NaNbSe<sub>2</sub> (P6<sub>3</sub>/mmc) by PET-OMAD-S (machine-learned potential) (remark: without LO-TO splitting) => highest zone-center phonon 304 cm-1
CaThF6 (Fm-3m) by r2SCAN meta-GGA => electron effective mass 0.66 m_e